Simulation summary

crystal, symmetry, case, functional, result
barium tellurite, #221, -, r2SCAN+rVV10, density 6.58 g/cm³; energy above competing phases 196 meV/atom; cohesive energy 4.61 eV/atom; states at Fermi level 0.03 per eV per atom
PdIBr, #14, "gap: HSE06, wavelength: 589, thickness: 500", "r2SCAN with independent particles and HSE06's gap, where absorption reaches 1 per μm", photon energy at which absorption reaches 1 per μm 1.47 eV